First-principles data

formula	space group	theory	remark	result	experiment
gupeiite (triiron silicide)	-	DFT (LDA)	-	calculated VBM–CBM gap 0.00 eV	band gap 0 eV (metallic, no gap)
FePSe	Immm	DFT-PBEsol	-	calculated VBM–CBM gap 0.00 eV	-
CrW3ZrN5	R3m	DFT-PBEsol	doubtful: the cell's symmetry or starting geometry may have kept it from a lower structure	ΔEf -0.50 eV/atom	-
BaZnCd6	P4/mmm	r²SCAN+SOC	-	D(E) averaged from about 0.2 eV below to about 0.2 eV above EF 0.458 states/eV per atom	-